## β-Ga2O3 [C2/m], Cr on Ga's site, charge +2, spin 1/2, on the Ga site with 4 O at a mean 1.84 Å, about Cs symmetry, nucleus: O with 1 Cr at 1.67 Å and 2 Ga at 2.14 to 2.15 Å, 1.67 Å from the atom with the most spin
r2SCAN on HSE06 geometries results
remark: in a test radical the isotropic part was over 25% off the all-electron value
a_iso(¹⁷O): -3.46 MHz
electron–nuclear dipolar coupling constant T for ¹⁷O (A∥ = A_iso + 2T): -10.3 MHz

## O in place of N in the a-Ta2O5 stack between TiN(001) electrodes, at interface 1 in the electrode's terminating plane, bound to 1 Ta + 5 Ti, defect density 8.6×10¹³ per cm²
LAK results
remark: one site in one model; the oxide holds a little charge at the Fermi level; only its sign was checked against measurements
ΔΦB,n (> 0 when the effective work function increases): -0.17 eV